Simulation summary

Calculations on YMgSn (space group I4/mmm, tetragonal) with Meep, on r2SCAN yield an extinction ratio of the wire grid at 365 nm of 31.2 dB and a wire-grid transmittance T at λ = 365 nm of 65 %.
Calculations on iron diboride (space group Pnma, orthorhombic) (gap: own, wavelength: 365, period: 100, width: 30, height: 150) with Meep, on r2SCAN yield an extinction ratio of the wire grid at 365 nm of 42.6 dB and a wire-grid transmittance T at λ = 365 nm of 62 %.
With Meep, on r2SCAN, we obtain for Sc4SiTe3 (space group P2/c, monoclinic) an extinction ratio of the wire grid at 365 nm of 22.6 dB and a wire-grid transmittance T at λ = 365 nm of 67 %.
Calculations on NiRhB (space group Pnma, orthorhombic) with Meep, on r2SCAN yield an extinction ratio of the wire grid at 365 nm of 29.7 dB and a wire-grid transmittance T at λ = 365 nm of 65 %.